1. Zn3Zr [P63/mmc, no. 194], (0001) facet, film 6.5 angstroms in thickness: r2SCAN (remark: doubtful) DOS within ~0.2 eV of EF 0.570 states/eV per atom
2. TiMo3Ga2C2 [P3m1], (11-20) surface, 4.5 Å film: HSE06 DOS within ~0.2 eV of EF 0.350 states/eV per atom